First-principles data

compound, system, theory, remark, result
amorphous Ta2O5 with 4.7 OH per nm², "reaction O-H* + Ru(EtCp)2 → O-Ru(EtCp)* + EtCpH (Ru(EtCp)2 = bis(ethylcyclopentadienyl)ruthenium) at a full inhibitor layer of (dimethylamino)trimethylsilane (bound by SiMe3(NMe2) + H* → SiC3H9* + C2H7N; 3.9 per nm²), 1.27 nm² cell, gas at 10 Pa", transition-state theory on optB88-vdW//r2SCAN+rVV10, "not checked against measurements; crowded by its periodic images; from a constrained structure, not a true saddle; one patch of a glass that a learned potential made; the slab has a lower form; with estimated vibrations", log10[k(250 °C)/s⁻¹] for the adsorbed precursor state reacting -53.7
sinoite (Si₂N₂O), "H–N defect pair (Hᵢ–N_O), charge -1, spin 1/2, about Cs symmetry, nucleus: N with 1 H at 1.03 Å and 2 Si at 1.70 Å, part of the defect, 1.7 Å from the atom with the most spin", r2SCAN on HSE06 geometries, this charge is never the stable one; in a test radical the isotropic part was over 25% off the all-electron value, isotropic part of the nitrogen-14 hyperfine tensor 114 MHz; ¹⁴N anisotropic hyperfine constant b (A∥ = a + 2b) -0.59 MHz